Calculated properties

Crystal; Symmetry; Functional; Double refraction for 285 nm light; Real refractive index (285 nm); Theoretical absorption onset offset E_onset − Eg [eV]
Ba2CaSeO6; Fm-3m; an independent-particle absorption spectrum (r2SCAN, shifted to G0W0's gap); 0.000; 2.00; 0.68
BaSbO3; R-3; an independent-particle absorption spectrum (r2SCAN, shifted to G0W0's gap); 0.008; 1.94; 1.21